First-principles data

r2SCAN+rVV10 gives one Sr atom on a free-standing octahedral (1T) ZrS₂ monolayer missing one S atom from the upper face and a nearest S atom from the lower face (at the transition state for crossing the sheet) an energy penalty for distorting the sheet of 2.64 eV.
r2SCAN+rVV10 gives one In atom on free-standing pristine monolayer 1H-WSe₂, at 2% biaxial tension (at the transition state for crossing the sheet) an energy penalty for distorting the sheet of 6.16 eV.